hexagonal MoReTe4 [#187]
functional: rev-vdW-DF2
remark: doubtful
enthalpy of formation: -0.01 eV per atom

α-ThSi2-type strontium disilicide, under uniaxial strain of +2.4% in the [001] direction, other dimensions fixed
functional: MS2
electronic DOS in a window of about ±0.2 eV centered on the Fermi energy: 0.285 states/eV per atom